Si substituting for Hf at the (110) twin boundary in monoclinic HfO$_2$, charge state 0, one solute atom per 1.15 nm²
functional: HSE
remark: not checked against measurements
E$_{seg}$,min (from a substitutional site in bulk HfO$_2$, negative if bound): -1.20 eV

beta-silicon nitride, $\mathrm{Mg_{Si}}$-$\mathrm{Si_{N}}$, -1 charge state, on the 3-fold coordinated N site (N–Si = 1.73 Å)
functional: r²SCAN
QTAIM charge of a single Si atom 1.3 Å away from the defect centre: 1.06 e
QTAIM charge of a single N atom 2.0 Å away from the defect centre: -2.28 e
QTAIM charge of a single N atom 2.1 Å away from the defect centre: -2.29 e
QTAIM charge of a single N atom 2.2 Å away from the defect centre: -2.28 e
QTAIM charge of a single Si atom 2.7 Å away from the defect centre: 3.07 e
QTAIM charge of a single N atom 2.9 Å away from the defect centre: -2.30 e

initially bare TiN(100), then modified (N replaced by 3 Cl: 2.8 per nm²), recoil ejection of N from the surface, kick along the outward normal to the N atom, which has 4 N-Ti bonds to the surface and lies 2.65 Å below the highest atom, 0.71 nm² cell at 0 K, one trajectory after a recoil of 11.79 eV
functional: r²SCAN molecular dynamics
local moment μ_N (within atomic spheres, t = 66.49 fs): 0.70 μ_B
local moment μ_N (within atomic spheres, t = 122 fs): 0.89 μ_B
local moment μ_N (within atomic spheres, t = 144.46 fs): 1.76 μ_B
local moment μ_N (within atomic spheres, t = 160.36 fs): 1.91 μ_B
local moment μ_N (within atomic spheres, t = 174.63 fs): 1.92 μ_B

Q³ α-cristobalite SiO$_2$(101) surface (4.9 SiOH nm⁻²), band of the antisymmetric C-H stretch of CH3 bonded to Si (6 modes per cell) at the reacting site after the step O-H* + SiMe3(NMe2) → O-SiMe3* + HNMe2, 1.6 nm² per periodic cell
functional: r²SCAN+rVV10
remark: not checked against measurements; the product may have lower forms
infrared intensity per cell for polarization perpendicular to the surface: 17 km/mol

isolated Ag adatom on Rh(111) under 3% biaxial tensile strain
functional: RPBE
remark: the same calculation in r2SCAN+rVV10 missed its lab check on metal adatoms; the program warned about an electronic state
adatom adsorption energy E$_{ads}$ (gas-phase atom as zero, negative if bound): -1.992 eV

HfSiO4 in I41/amd, Al on Si's site next to interstitial H, charge -1, spin 1/2, about C1 symmetry, nucleus: O with 1 Si at 1.64 Å and 2 Hf at 2.15 to 2.19 Å, 2.1 Å from the atom with the most spin
functional: DD-PBE0 on HSE06 geometries
remark: this charge is never the stable one
Fermi contact hyperfine coupling a$_{iso}$ of ¹⁷O: -36.4 MHz
¹⁷O anisotropic hfi parameter (A∥ − a)/2: -9.10 MHz
e²qQ/h for ¹⁷O: -2.87 MHz
Voronoi atomic spin population ρ: 0.051 electrons

c-indium(III) oxide, $\mathrm{Mo_{In}}$-$\mathrm{F_{i}}$, ground-state configuration in each charge state
functional: HSE
remark: the supercell may bias an open shell's anisotropy; a charge isn't stable at this strain; not checked against measurements
ΔE^f (q = 0, hydrostatic, ΔV/V$_0$ = +1.5%): -22 meV
E$_f$(ε) − E$_f$(0) for charge state q = 0, biaxial strain ε = +2% in the (001) plane, most favorable orientation: -21 meV

Si(100)(2×1) with two I atoms per dimer (one on each Si), etch step (*Si)2(*SiI)SiI + HF(g) → (*Si)2SiIF + *SiHI (HF breaking the Si-Si dimer bond), A$_{cell}$ = 1.18 nm²
functional: HSE06-D3(BJ)//r²SCAN+rVV10 with a ωB97M-V cluster correction
remark: not checked against measurements; includes the strain of a crowded layer
pre-reaction adsorption energy (negative = favorable): -0.20 eV
ΔE$_{rxn}$ from isolated reactants to product: 0.14 eV

reaction Hf(N(CH3)2)(NH3)(Cp)* → Hf(NH3)(Cp)* + N(CH3)2* on Hf/N-terminated HfN(100)
functional: harmonic transition-state theory on r²SCAN+rVV10//rev-vdW-DF2
remark: the same calculation in rev-vdW-DF2 missed its lab check on barriers
log10 of the rate constant of the forward reaction in s⁻¹ at 200 °C: 1.1
log10 of the rate constant of the forward reaction in s⁻¹ at 300 °C: 3.4
log10 of the rate constant of the forward reaction in s⁻¹ at 400 °C: 5.0
log10 of the reverse rate constant in s⁻¹ at 300 °C, per site at unit coverages: 5.9

chromium at the coincidence-lattice interface of copper (111) with the nitrogen-terminated (0001) face of WC-type TaN, most stable solute position, Γ = 1/0.66 atoms/nm², 4:3 interface supercell, twisted by 30°, TaN lattice strained -0.6% and -0.6%
functional: r²SCAN
remark: an idealized interface, with no sites tried inside the TaN; the two sides sheared, so it depends on the coverage
solute-to-nearest-N distance for the Cr solute: 1.93 Å
solute-to-nearest-Cu distance for the Cr solute: 2.51 Å
Bader charge of the Cr solute: 1.22 e
Hirshfeld magnetic moment of the Cr solute: 2.50 μ_B
Voronoi cell volume of the Cr solute: 10.7 Å^3

fluorinated wurtzite ZnO(10-10) with 11.9 F/nm², ligand transfer F* + SiF2Cl2 → Cl* + SiF3Cl, which hands Cl to a top Zn atom (originally bonded to 4 F and 1 O), 1.34 nm² slab cell
functional: rev-vdW-DF2//r²SCAN+rVV10
remark: r2SCAN+rVV10 missed its lab check on barriers; the surface is metastable, as it has a lower form
energy barrier from the adsorbed state: 0.46 eV
saddle-point energy relative to the separated reactants: 0.14 eV
transition-state energy relative to the adsorbed products: 1.44 eV
overall activation barrier including product desorption (maximum energy increase from any state to a subsequent one): 0.46 eV

gas-phase dissociative ionization e⁻ + Cr(CO)5(NCMe) → Cr(CO)4(NCMe)⁺ + CO + 2 e⁻, NCMe: acetonitrile
functional: r²SCAN-D4//ωB97X-D3(BJ)
remark: not checked against measurements; the double hybrid and the other functionals disagree; a ground state's spin is unsure
E$_{th}$ (thermochemical, 0 K): 8.99 eV

3C-silicon carbide, point defect $\mathrm{Ta_{Si}}$, charge state +1
functional: HSE06 (partly with r²SCAN force constants) + T-matrix
remark: not checked against measurements; the defect's scattering is probably a little low; a charged defect's resonance can depend on the cell's size; from a small supercell, whose images affect the defect strongly
minimum resonant phonon-scattering frequency, sharp or broad, from the phase shifts δ(ω): 4.0 THz

bare hexagonal La2O3(0001), etch step *OH + *OH → *O + H2O(g) (H2O forming from OH and a neighbouring OH; once the site has reacted with 2 HBr), 1.20 nm² cell
functional: r²SCAN+rVV10
remark: the initial surface may have a lower form
ΔZPE for the barrier (transition state minus initial state): -0.04 eV
zero point correction to the reaction energy (separated products): -0.06 eV

W(110)/TiN/W(110) heterostructure with bcc W and a melt-and-quench TiN layer of about 5 Å, energetically most favorable of 3 small supercell samples, bottom-to-top layer order, in-plane alignment with close-packed rows parallel
functional: GGA-PBEsol
remark: the same calculation in r2SCAN missed its lab check; a learned potential made the glass; the film has reacted with the leads
lowest unrelaxed work of separation among the cuts: 5.39 J/m^2
W$_{sep}$ (relaxed) at the weakest rigid cut: 4.18 J/m^2
unrelaxed separation work between the underlying W and the TiN: 6.76 J/m^2
unrelaxed W$_{ad}$, TiN/upper W: 6.10 J/m^2

NH$_2$(ads) → NH(ads) + H(ads) on Ru(10-15) with a preadsorbed NH density of 8.9 nm⁻², slab cell with a surface area of 1.35 nm²
functional: harmonic transition-state theory on r²SCAN+rVV10//rev-vdW-DF2
remark: the same calculation in rev-vdW-DF2 missed its lab check on clean surfaces' barriers
log10 of the rate constant of the forward reaction in s⁻¹ at 200 °C: -1.1
log10 of the rate constant of the forward reaction in s⁻¹ at 300 °C: 1.5
log10 of the rate constant of the forward reaction in s⁻¹ at 400 °C: 3.4